DFT results

Formula	Case	Method	Shortest nonbonded Cl···S distance between adsorbate Cl and surface S [Å]	Largest Δd(Si-Si) on adsorption [Å]	Largest-magnitude change in Si-Cl bond length on adsorption (signed) [Å]
adsorbed Si2Cl6 on an unsupported MoS2 monolayer	0.72 intact molecules per nm²	r2SCAN+rVV10	3.67	0.031	0.002